First-principles data

HSE06 predicts that BeO (P42/mnm) has an electron effective mass m* of 0.57 mₑ.